Task: estimate the rVV10 result for a phosphorus-on-selenium substitution (site 3 of 3) in Ga4Se3S (space group Pmc21) (1 out of 12).
Answer: ΔE_sub 1.3 eV